Formula & Space group & Theory & B$_0$ [GPa] \\
\hline
ordered BiI$_{2.5}$Br$_{0.5}$ & P1 & rVV10 & 14 \\